Na2CrO4 (sodium chromate) (No. 148), biaxially strained by +0.5% in the (0001) plane
functional: r2SCAN
strain perpendicular to the (0001) plane: -0.295 %